First-principles data

We ran r2SCAN meta-GGA on a-Ni0.54N0.27Zr0.19 (remark: a learned potential made the glass; the alloy has partly unmixed; not converged) and found that its Seebeck coefficient at 300 K is 7.8 μV K⁻¹.
When Ni0.54Si0.27Zr0.19 amorphous alloy is calculated with r2SCAN meta-GGA (remark: a learned potential made the glass; not converged), the Seebeck coefficient at 300 K is 4.0 μV K⁻¹.
When calcium-zirconium-copper amorphous alloy (40 at.% Ca, 40 at.% Zr and 20 at.% Cu) is calculated with r2SCAN meta-GGA (remark: a learned potential made the glass; the alloy has partly unmixed; not converged), the Seebeck coefficient at 300 K is 1.4 μV K⁻¹.
We ran r2SCAN meta-GGA on Ta0.76Mo0.19Ni0.05 amorphous alloy (remark: a learned potential made the glass; some cells are partly ordered; not converged) and found that its Seebeck coefficient at 300 K is 3.7 μV K⁻¹.
We ran r2SCAN meta-GGA on Zr0.67Ni0.26Al0.07 amorphous alloy (remark: a learned potential made the glass; not converged) and found that its Seebeck coefficient at 300 K is 2.6 μV K⁻¹.
When amorphous W54Ta38Ir8 is calculated with r2SCAN meta-GGA (remark: a learned potential made the glass; some cells are partly ordered; not converged), the Seebeck coefficient at 300 K is 2.1 μV K⁻¹.
When amorphous Zr67W21Si12 is calculated with r2SCAN meta-GGA (remark: a learned potential made the glass; not converged), the Seebeck coefficient at 300 K is 2.6 μV K⁻¹.
We ran r2SCAN meta-GGA on Mo0.46Ni0.27W0.27 amorphous alloy (remark: a learned potential made the glass; not converged) and found that its Seebeck coefficient at 300 K is 0.8 μV K⁻¹.
We ran r2SCAN meta-GGA on Ni0.52Si0.29Nb0.19 amorphous alloy (remark: a learned potential made the glass; not converged) and found that its Seebeck coefficient at 300 K is -0.7 μV K⁻¹.
We ran r2SCAN meta-GGA on Ti0.37Zr0.27B0.2Si0.16 amorphous alloy (remark: a learned potential made the glass; not converged) and found that its Seebeck coefficient at 300 K is 1.8 μV K⁻¹.
When a-Zr0.5Mo0.38N0.12 is calculated with r2SCAN meta-GGA (remark: a learned potential made the glass; some cells are partly ordered; not converged), the Seebeck coefficient at 300 K is 0.2 μV K⁻¹.
We ran r2SCAN meta-GGA on Ni0.66W0.34 amorphous alloy (remark: a learned potential made the glass; some cells are partly ordered; not converged) and found that its Seebeck coefficient at 300 K is 1.6 μV K⁻¹.